Simulation summary

Q: What does HSE06 give for LaCeCu2Ge2 in P-6m2 (on the lattice of LaCeCu2Si2)?
A: The DOS within ~0.4 eV of E<sub>F</sub> is 0.278 states/eV per atom, the spin polarization near the Fermi level is 13.27 % and the maximum spin magnetic moment on a single atom is 0.999 μ_B.

Q: What does HSE06 give for CaMg5AlGa in C2/c?
A: The DOS within ~0.4 eV of E<sub>F</sub> is 0.314 states/eV per atom.

Q: What does PBEsol give for MgZrZn in P4/nmm (remark: doubtful)?
A: The arithmetic mean of the Voigt and Reuss shear moduli is 38.32 GPa, the isotropic Poisson ratio (VRH) is 0.268, the isotropic aggregate V<sub>P</sub> is 4.800 km s⁻¹, the polycrystalline transverse sound velocity is 2.703 km s⁻¹ and the Debye temperature Θ<sub>D</sub> from the average sound velocity is 335.0 K.

Task: estimate the r²SCAN result for Cs4Ca2Cl4IBr3 in Amm2 (-1% uniaxial strain along [010]).
Answer: E<sub>strain</sub> 0.451 meV per atom and σ (uniaxial, tension positive) -0.320 GPa

Q: What does r²SCAN give for MnFe<sub>4</sub> in C2/m (+2.4% biaxial strain in the (001) plane)?
A: The net spin moment is 2.73 μB per atom.

Q: What does optB88-vdW give for Sn<sub>5</sub>Ge<sub>4</sub>Si in Cm?
A: The calculated band gap is 0.00 eV.

Q: What does r²SCAN give for CsAgS<sub>3</sub> in C2/c (+2% biaxial strain in the (001) plane, other dimensions held) (remark: doubtful)?
A: The m<sub>h</sub>* (harmonic average over directions) is 2.182 m₀.

Task: estimate the BLYP result for CdZn<sub>3</sub>Se<sub>4</sub> in P-4m2.
Answer: bulk elastic modulus 54 GPa

Task: estimate the PBEsol result for La3FeGaS7 in P63 (spins alternating (0001) planes).
Answer: calculated band gap 0.00 eV

Q: What does PBEsol give for GeSi<sub>6</sub>C in Amm2 (+1.5% uniaxial strain along [001])?
A: The DOS within ~0.2 eV of E<sub>F</sub> is 0.125 states/eV per atom, the E<sub>strain</sub> is 1.241 meV per atom and the σ (uniaxial, tension positive) is 1.685 GPa.

Task: estimate the PBEsol result for MgCd<sub>6</sub>Se<sub>5</sub>Te<sub>2</sub> in R3m (remark: doubtful: the gap is so narrow that the bands may be crossed or inverted).
Answer: calculated band gap 0.05 eV

Task: estimate the HSE06+D3 result for Bi2Sb4SeTe8 in P3m1.
Answer: calculated band gap 0.48 eV

Task: estimate the r2SCAN+D3(BJ) result for C<sub>8</sub>H<sub>7</sub>Cl<sub>4</sub>N<sub>2</sub>O<sub>2</sub> in P2<sub>1</sub>/m (at 3 GPa).
Answer: calculated band gap 0.00 eV

Task: estimate the PBEsol result for Ag<sub>2</sub>CuAl<sub>3</sub> in P3m1.
Answer: volume per atom 15.5 Å³ per atom

Task: estimate the TM result for Zr3TiO8 in P-43m (at 5 GPa).
Answer: volume per atom 10.7 Å³ per atom

Q: What does HSE06 give for Ru2NiAl in Fm-3m (+1% biaxial strain in the (001) plane)?
A: The DOS within ~0.2 eV of E<sub>F</sub> is 0.739 states/eV per atom.